Simulation summary

Formula  System  Theory  Remark  Result
free-standing (011) slab of monoclinic (P21/c) Hf0.5Zr0.5O2 with 8 cation layers  Hf and Zr in alternate planes, with 3 NH3 taken up on each face per 38 Å² cell  r2SCAN+rVV10  not checked against measurements; sensitive to the arrangement of H  mean bond length of OH bound to 1 cation (at the face with the higher vacuum level) 2.12 Å; mean Bader charge of OH bound to 1 cation (at the face with the higher vacuum level) -0.73 e
free-standing (-101) slab of monoclinic (P21/c) ZrO2 with 8 cation layers  with 3 NH3 taken up on each face per 35 Å² cell  r2SCAN+rVV10  not checked against measurements  mean bond length of OH bound to 1 cation (at the surface) 2.15 Å; mean Bader charge of OH bound to 1 cation (at the surface) -0.73 e